Calculated properties

Compound  System  Method  Remark  C_Q(⁶⁹Ga) [MHz]
gallium nitride GaN  Zn–Cd complex (Zn_Ga–Cd_Ga), charge 0, spin 1, about C1 symmetry, nucleus: Ga with 4 N at 1.93 to 1.95 Å, 1.93 Å from the atom with the most spin, mean of 2 alike  PBEsol on HSE06 geometries  the sign means little, as η is near 1  -6.08